Computed values

r²SCAN+D3(BJ)-ATM gives Ba$_{2}$CdTeO$_{6}$ in R$\bar{3}$, #148 (under biaxial strain of +3.6% in the (0001) plane) an energy relative to the unstrained cell of 24.30 meV/atom and a mean in-plane stress, positive in tension of 7.189 GPa.

DFT-PBEsol gives CaIrO3-type magnesium metagermanate (under uniaxial strain of +2.25% in the [010] direction) an energy relative to the unstrained cell of 4.345 meV/atom and a uniaxial stress, positive in tension of 6.738 GPa.

PET-MAD-S 1.6 (machine-learned potential) gives AlBAsSb in Pmm2, #25 (under biaxial strain of -0.5% in the (001) plane) an energy relative to the unstrained cell of 0.407 meV/atom and a mean in-plane stress, positive in tension of -0.637 GPa.

r²SCAN+D3(BJ) predicts that LaIBr2 in Cmc21 (+2% uniaxial strain along [100], other dimensions held) has an energy relative to the unstrained cell of 2.411 meV/atom and a uniaxial stress, positive in tension of 1.097 GPa.

DFT-r2SCAN predicts that wolframite-type gallium tantalate in P2/c, #13 (under uniaxial strain of +0.5% in the [100] direction) has an energy relative to the unstrained cell of 0.173 meV/atom and a uniaxial stress, positive in tension of 1.048 GPa.

DFT-PBEsol gives RbLiZnS$_{2}$ in C2/c, #15 (under biaxial strain of +3% in the (100) plane) an energy relative to the unstrained cell of 6.982 meV/atom and a mean in-plane stress, positive in tension of 1.665 GPa.

DFT (LDA) gives 15R-zinc sulphide (under uniaxial strain of -3% in the [1$\bar{1}$00] direction) an energy relative to the unstrained cell of 5.079 meV/atom and a uniaxial stress, positive in tension of -2.792 GPa.

PET-OMAD-S+D3(BJ) (machine-learned potential) predicts that InGa$_{4}$P$_{3}$Sb$_{2}$ in R3m, #160 (+3% (0001) biaxial strain, out-of-plane dimension fixed) has an energy relative to the unstrained cell of 19.36 meV/atom and a mean in-plane stress, positive in tension of 4.078 GPa.